Calculated properties

| formula | symmetry | method | modulus of rigidity [GPa] | modulus of elasticity in tension [GPa] |
|---|---|---|---|---|
| yttrium copper iridium oxide Y7CuIr16O48 | P31m, no. 157 | r²SCAN | 48 | 130 |
| molybdenum oxide Mo17O24 | R-3, no. 148 | r²SCAN+U | 58 | 158 |
| CaCu4Al intermetallic | Cmmm, no. 65 | r²SCAN | 44 | 114 |
| Zr5Ge3O16 | C2, no. 5 | r²SCAN | 79 | 211 |
| Ba2BS6 | P21/c | r²SCAN+rVV10 | 14 | 36 |
| Eu2Te4O11 | C2/c | r²SCAN | 36 | 87 |
| titanium tin oxide TiSnO3 | P42/n, no. 86 | r²SCAN+U | 36 | 88 |
| LuMgScTiO6 | R-3, no. 148 | r²SCAN | 82 | 214 |
| zirconium manganese iron silicide Zr2MnFeSi2 | Pmc21, no. 26 | r²SCAN | 90 | 222 |
| magnesium hafnium zirconium nitride MgHfZr2N4 | P63/mmc, no. 194 | r²SCAN | 155 | 378 |
| LiSr7Ir16O48 | Cm | r²SCAN | 37 | 98 |
| lithium vanadium oxide LiVO3 | P21/c, no. 14 | r²SCAN+U | 24 | 62 |
| Sr2NF | Pnma, no. 62 | r²SCAN | 28 | 73 |
| Mo7Si16AsO48 | P2, no. 3 | r²SCAN+U | 69 | 173 |
| La2RuCu2 | Cmcm | r²SCAN | 18 | 49 |
| bismuth chromium oxide Bi2Cr3O12 | C2/c, no. 15 | r²SCAN+rVV10 | 28 | 74 |
| magnesium hafnium oxide Mg2Hf3O8 | P4332, no. 212 | r²SCAN | 53 | 137 |
| La2CoHfO6 | P21/c | r²SCAN+U | 74 | 192 |
| cesium scandium zirconium nitride CsSc3Zr4N8 | R-3m, no. 166 | r²SCAN+rVV10 | 117 | 291 |
| zirconium tin carbide Zr6Sn2C | Fm-3m, no. 225 | GGA-PBEsol | 34 | 95 |
| ytterbium scandium zirconium sulfide YbSc2ZrS6 | C2/m, no. 12 | r²SCAN+rVV10 | 40 | 96 |
| magnesium zirconium indium boride MgZrInB3 | R-3m, no. 166 | r²SCAN | 63 | 161 |
| BaRu2SiC | Cmcm, no. 63 | GGA-PBEsol | 38 | 104 |
| Mn2TiN3 | P-3m1 | r²SCAN | 113 | 284 |